Formula; System; Functional; Defect's formation energy in mid-gap, under the growth that favours it [eV]
antiferrodistortive strontium titanate; Al atom occupying a Ti lattice site (Al_{Ti}); the study of a defect (r2SCAN, against HSE06's band edges); -0.23